Compound & Symmetry & Case & Functional & Result \\
\hline
fluorite-type SrCl2 & Fm-3m & holes & HSE06 with spin–orbit coupling & highest power factor over relaxation time (300 K) 29 ×10¹⁰ W/(m K² s); highest power factor over relaxation time (600 K) 64 ×10¹⁰ W/(m K² s); highest power factor over relaxation time (900 K) 98 ×10¹⁰ W/(m K² s) \\
SnNi$_2$Tm$_2$ & P4/mbm & - & DFT-r2SCAN & phonon energy below which half of the resistivity at 77 K lies 11 meV \\
Ti$_4$C$_3$N & R$\bar{3}$m & - & DFT-r2SCAN & rms displacement along one axis at 298 K (Ti) 0.051 Å; rms displacement along one axis at 298 K (C) 0.056 Å; rms displacement along one axis at 298 K (N) 0.058 Å \\
RuMgBiO$_6$ & P$\bar{3}$1c & T = 600 K & DFT-r2SCAN & lattice thermal conductivity within one 100 nm grain (a) 2.2 W/(m K); lattice thermal conductivity within one 100 nm grain (b) 2.2 W/(m K); lattice thermal conductivity within one 100 nm grain (c) 1.3 W/(m K) \\
MoHgO$_4$ & C2/c & T = 300 K & DFT-r2SCAN & lattice thermal conductivity 3.0 W/(m K); isotopically pure lattice thermal conductivity 3.0 W/(m K); lattice thermal conductivity in 100 nm grains 2.2 W/(m K); lattice thermal diffusivity 1.3 mm²/s; isochoric heat capacity 2.30 MJ/(m³ K); heat capacity weighted anharmonic linewidth percent of frequency 2.3 \\
Cr$_4$InS$_8$ & F$\bar{4}$3m & - & DFT-r2SCAN & volume 20 Å³ per atom \\
ScSbTe$_3$ & Pnma & - & r2SCAN+rVV10 & rms displacement at 298 K (Te, a) 0.136 Å; rms displacement at 298 K (Te, b) 0.105 Å; rms displacement at 298 K (Te, c) 0.124 Å \\
MgB$_2$C$_2$ & Pnnm & - & DFT-r2SCAN & rms displacement along one axis at 298 K (Mg) 0.078 Å; rms displacement along one axis at 298 K (B) 0.061 Å; rms displacement along one axis at 298 K (C) 0.062 Å \\
Cd$_2$TeSe & P$\bar{4}$m2 & - & r2SCAN+rVV10 & percent change of axes for 1 percent of volume (a) 0.32; percent change of axes for 1 percent of volume (c) 0.35 \\
cubic NbSrO$_3$ & - & Nb 3d XPS peak, reference: niobium, in space group 229 & DFT-r2SCAN & binding energy from the Fermi level 204.66 eV; binding energy shift 2.36 eV; initial state part of the shift 2.85 eV; screening part of the shift -0.49 eV \\
MnSO4·H2O & C2/c & - & r2SCAN+U and HSE06 & static permittivity 7 \\
NbYN$_2$ & P6$_3$/mmc & T = 600 K & DFT-r2SCAN & median free path (heat carriers) 61 nm; median speed (heat carriers) 3.5 km/s; median lifetime (heat carriers) 17 ps \\